At the r²SCAN level, a (0 0 1) slab of RuInO4 (space group P2/c) (thickness t = 10.4 Å) (remark: not the ground state) shows a conduction band minimum below the vacuum level of 5.44 eV.
At the SG4 level, the (100) surface of Ir3CuZn4 (space group I4/mmm) (6.3 Å film) (remark: doubtful) shows a density of states N(E) averaged over approximately E_F ± 0.2 eV of 0.563 states/eV per atom.
According to r2SCAN+D3(BJ), a neutral native La interstitial (La_i) in La2ScRh4P3 (space group P-4m2) (30 atoms per supercell) has a density of states N(E) averaged over approximately E_F ± 0.4 eV of 0.568 states/eV per atom.
According to HSE06, Ru substituting for Rh in RhAsS (space group Pca21) (1 in 8) (remark: doubtful: it includes the strain energy of another functional's geometry) has a ΔE_sub of 1.52 eV.
According to HSE12, a (1 0 0) slab of AcOBr (space group P4/nmm) (thickness t = 4.3 Å) has a calculated smallest direct gap of 5.748 eV.
At the r²SCAN level, a neutral W vacancy (V_W) (site 2 of 3) in W5Mo3 (space group P4/mmm) (molybdenum-rich, 32 atoms/cell) shows a formation energy of 3.58 eV.
According to MS1, Sr2Au3Al4Sb (space group P-4m2) has a density of states N(E) averaged over approximately E_F ± 0.4 eV of 0.419 states/eV per atom.
According to HSE12, a (10-10)-cut slab of K2AlF6 (≈10-Å-thick layer with the outermost K substituted by Na, indices in the ordered crystal's lattice basis) has a work function of 9.89 eV.
At the PBEsol level, a (11-20) slab of SnSi3C2Ge2 (space group P3m1) (thickness t = 5.4 Å) shows a surface energy σ of 0.82 J/m^2.
According to LDA, ScIr2In (space group Fm-3m) (remark: doubtful: the average over energy may be far from the value at the Fermi level itself, and can even change the other way) has a density of states N(E) averaged over approximately E_F ± 0.4 eV of 0.358 states/eV per atom.
At the HSEsol level, a (10-11)-cut slab of Na2Li2PbSb2 (≈8-Å-thick layer with the outermost Li substituted by Ag, indices in the ordered crystal's lattice basis) shows an E_vac − E_VBM of 4.13 eV.
At the r²SCAN level, N substituting for C in YScCS (space group R3m) (1 in 13) shows a cell length a of 3.584 Å, a lattice parameter c of 18.36 Å, an average distance from the dopant site to its 6 nearest neighbors of 2.440 Å and a change in cell volume per atom of -0.618 %.
According to MS-PBEl, a (11-20) slab of Y2TeS (space group R3m) (thickness t = 5.9 Å) has a density of states N(E) averaged over approximately E_F ± 0.2 eV of 0.584 states/eV per atom.
According to SevenNet-l3i5 (machine-learned potential), Na4MgSiGeSe6 (space group P1) has a polycrystalline shear wave velocity of 1.989 km s⁻¹ and an elastic Debye temperature θ_D of 226.2 K.
According to HSE06, the (010) surface of AcLaS4 (space group Cm) (12.9 Å film) has an E_vac − E_VBM of 5.09 eV.
According to r²SCAN, O substituting for N (site 2 of 3) in Ca2MoN3 (space group P-1) (1 in 18) has a ΔE_sub of -1.37 eV.